Relaxed structures from a DFT study of Mn at the coincidence interface of Rh(111) with N-terminated wurtzite AlN(000-1)

They can include metastable forms and reference structures, such as a clean host or a free molecule. Learned potentials proposed many of the starting structures, and made any amorphous part.

A slab (Al36MnN36Rh83, net moment 13.1 μB), relaxed in r2SCAN with the first 30 atoms held:
156
Lattice="8.0621 4.6547 0 -8.0621 4.6547 0 0 0 36.51" pbc="T T F"
N -0.891 1.541 13.892
N -3.589 3.099 13.892
N 1.785 3.099 13.892
N -6.266 4.657 13.892
N -0.891 4.657 13.892
N 4.484 4.657 13.892
N -3.578 6.196 13.892
N 1.796 6.196 13.892
N -0.902 7.754 13.892
Al -2.676 1.566 14.522
Al 2.699 1.566 14.522
Al -0.02 3.099 14.522
Al 5.354 3.098 14.522
Al -2.675 4.632 14.522
Al 2.699 4.632 14.522
Al 0.012 6.221 14.522
Al 2.667 7.753 14.522
Al 0.012 9.287 14.522
Rh -0.451 0.773 16.915
Rh -4.474 3.101 16.915
Rh -1.79 3.099 16.866
Rh 0.9 3.101 16.915
Rh 3.584 3.099 16.866
Rh -5.821 5.422 16.915
Rh -3.138 5.429 16.915
Rh -0.447 5.422 16.915
Rh 2.237 5.428 16.915
Rh 4.928 5.422 16.915
Rh -1.787 7.756 16.915
Rh 0.897 7.754 16.866
Mn 3.555 3.099 5.194
N 2.746 1.623 6.421
N 5.3 3.099 6.415
N 2.746 4.575 6.421
N -5.357 3.099 6.497
N 0.017 3.099 6.543
N -8.05 4.654 6.622
N 0.012 6.199 6.622
N -2.671 1.548 6.697
N -2.671 4.65 6.697
Al -6.178 4.67 6.889
Al 1.884 6.183 6.889
Al -0.977 7.754 6.944
Al -0.846 1.612 7.017
Al -3.637 3.099 7.009
Al -0.847 4.586 7.017
Al 1.738 3.099 7.054
Al 4.483 4.645 7.093
Al -3.579 6.207 7.093
N -6.271 4.674 8.883
N 1.791 6.179 8.883
N -0.905 7.754 8.891
N -0.9 1.536 8.955
N -3.571 3.099 8.953
N 1.801 3.099 8.97
N 4.482 4.649 8.982
N -0.9 4.662 8.955
N -3.58 6.204 8.982
Al 2.671 7.754 9.422
Al 2.678 1.546 9.506
Al -2.682 1.551 9.516
Al 0.003 3.099 9.481
Al -2.682 4.647 9.516
Al 2.678 4.652 9.506
Al 0.012 6.208 9.469
Al -2.68 7.754 9.522
Al 0.012 9.299 9.469
N -2.685 1.55 11.424
N -0.003 3.099 11.407
N -2.685 4.648 11.424
N 2.687 4.653 11.419
N -5.374 6.199 11.419
N 0.004 6.209 11.396
N -2.681 7.754 11.423
N 2.682 7.754 11.376
N 0.004 9.298 11.395
Al -0.89 1.543 11.971
Al -3.593 3.099 11.969
Al 1.787 3.099 11.973
Al -6.268 4.646 11.97
Al -0.89 4.655 11.971
Al 4.48 4.655 11.98
Al -3.582 6.198 11.98
Al 1.794 6.207 11.969
Al -0.89 7.754 11.98
Rh -3.124 2.305 19.094
Rh -0.441 2.341 19.094
Rh 2.251 2.306 19.091
Rh -7.187 4.647 19.093
Rh -4.48 4.649 19.105
Rh -1.813 4.647 19.094
Rh 0.895 4.649 19.105
Rh 3.562 4.646 19.092
Rh 6.269 4.649 19.105
Rh -3.13 6.996 19.092
Rh -0.437 6.96 19.094
Rh 2.246 6.995 19.094
Rh -1.787 1.546 21.281
Rh 0.89 1.544 21.277
Rh -5.83 3.88 21.281
Rh -3.141 3.866 21.281
Rh -0.454 3.878 21.281
Rh 2.234 3.865 21.278
Rh 4.92 3.879 21.278
Rh -4.473 6.201 21.278
Rh -1.792 6.198 21.278
Rh 0.902 6.2 21.281
Rh 3.58 6.204 21.278
Rh -0.454 8.52 21.281
Rh -0.455 0.767 23.485
Rh -4.482 3.101 23.486
Rh -1.795 3.096 23.475
Rh 0.895 3.095 23.474
Rh 3.58 3.096 23.482
Rh -5.827 5.426 23.474
Rh -3.139 5.427 23.474
Rh -0.448 5.421 23.485
Rh 2.238 5.423 23.474
Rh 4.92 5.422 23.474
Rh -1.796 7.75 23.474
Rh 0.892 7.751 23.476
Rh -3.135 2.318 25.682
Rh -0.45 2.324 25.683
Rh 2.239 2.323 25.683
Rh -7.165 4.647 25.683
Rh -4.482 4.647 25.674
Rh -1.798 4.647 25.683
Rh 0.891 4.649 25.674
Rh 3.581 4.646 25.683
Rh 6.269 4.649 25.674
Rh -3.14 6.976 25.683
Rh -0.452 6.98 25.682
Rh 2.234 6.972 25.683
Rh -1.792 1.538 27.854
Rh 0.904 1.552 27.855
Rh -5.818 3.87 27.855
Rh -3.147 3.871 27.854
Rh -0.448 3.879 27.855
Rh 2.265 3.855 27.894
Rh 4.894 3.854 27.894
Rh -4.484 6.234 27.894
Rh -1.807 6.206 27.856
Rh 0.886 6.193 27.853
Rh 3.579 6.185 27.856
Rh -0.455 8.534 27.854
Rh -0.452 0.769 30.008
Rh -4.485 3.094 30.01
Rh -1.797 3.096 30.013
Rh 0.886 3.097 29.985
Rh -5.829 5.419 29.984
Rh -3.14 5.416 29.985
Rh -0.455 5.423 30.009
Rh 2.229 5.426 29.984
Rh 4.929 5.426 29.985
Rh 0.891 7.749 30.013
Rh -1.791 7.754 29.985
